Computed values

Compound & System & Theory & Remark & Result \\
\hline
reaction Al(Me-amd)Cl2* → Al(Me-amd)Cl* + Cl* on Al/Cu-terminated θ-CuAl2(101) & Me-amd: N,N'-dimethylacetamidinate & harmonic transition-state theory on RPBE//rev-vdW-DF2 & an earlier saddle may be higher; no saddle was found on the path & log10 k$_{fwd}$ (s⁻¹) at 200 °C 13.0; log10 k$_{fwd}$ (s⁻¹) at 300 °C 13.1; log10 k$_{fwd}$ (s⁻¹) at 400 °C 13.1; log10 k$_b$ (s⁻¹ per site, unit coverages) at 300 °C 12.2; log10 γ at 300 °C, γ = reaction probability per gas-surface collision -6.0 \\
Ga-Zn-O in the amorphous phase (Ga:Zn at. ratio 1:2) & Zn atom (bonded to 4 O; 2.74 Å from the defect) at interstitial H (charge -1; as H on metal; nearest metals Zn at 1.6 Å, Zn at 2.0 Å, Zn at 2.7 Å, Zn at 2.9 Å and Zn at 3.0 Å) & HSE06 on r²SCAN geometries & such values missed their lab check; a learned potential made the glass; usually not the lowest form at this charge; includes a lasting rearrangement of the glass & C_Q(⁶⁷Zn) 29.3 MHz \\